Simulation summary

Nd2PtPdP2 (No. 187), on the lattice of La2PtPdP2 | PBEsol+SOC | electronic density of states near the Fermi level (within about 0.2 eV): 2.864 states/eV per atom | largest local magnetic moment (spin contribution): 3.010 Bohr magnetons | largest absolute orbital contribution to an atom's magnetic moment: 2.281 Bohr magnetons
Ba3Al2WO9 (No. 164) | HISS+SOC | theoretical minimum direct energy gap: 4.412 eV
HfMo3C4 (No. 65), on the lattice of HfTa3C4 | r2SCAN meta-GGA | average nearest-neighbor distance: 2.232 Å | mean bond length between the Mo site and its 6 nearest neighbours: 2.240 Å
SnSi2Ge3 (No. 8), -2% biaxial strain in the (001) plane | DFT (PBEsol) | atomic volume: 23 Å³ per atom
Ir2Si3 (P-3m1), on the lattice of Co2Si3 | r2SCAN meta-GGA | c-axis resistivity–mean free path product: 20.60 10⁻¹⁶ Ω m²
V3Pd2 (No. 139) | PET-OMat-S (machine-learned potential) (remark: without LO-TO splitting) | top zone-centre optical mode: 319 cm-1
LaYCo (Immm), at 8 GPa | DFT-LDA (remark: doubtful: the average over energy may be far from the value at the Fermi level itself, and can even change the other way) | electronic density of states near the Fermi level (within about 0.2 eV): 0.922 states/eV per atom
Ag2TeI6 (No. 148) | HSE06+D3(BJ) (remark: doubtful) | hole conductivity effective mass (directional harmonic mean): 0.886 m_e
Zr2Pt2GeSn (R3m) | PET-MAD-S 1.6 (machine-learned potential) | C44: 48.68 GPa | ν (Hill average): 0.325 | isotropic aggregate V_P: 4.471 km s⁻¹ | speed of sound (shear waves, polycrystal): 2.275 km s⁻¹ | elastic Debye temperature θ_D: 276.7 K
GaBiCl6 (P312) | HSE06+D3 | atomic volume: 29 Å³ per atom
ScGaAl2N4 (Pmm2) | mBEEF | formation energy from the elements: -1.3 eV atom⁻¹
NbCuB (No. 189) | WC | electronic density of states near the Fermi level (within about 0.2 eV): 0.467 states/eV per atom